* SmAuBi₂ (P4/nmm): r²SCAN+rVV10 imaginary part of the interband dielectric function at 0.5 eV 72, imaginary part of the interband dielectric function at 0.75 eV 37, imaginary part of the interband dielectric function at 1 eV 26, imaginary part of the interband dielectric function at 1.25 eV 29, imaginary part of the interband dielectric function at 1.5 eV 32, imaginary part of the interband dielectric function at 2 eV 28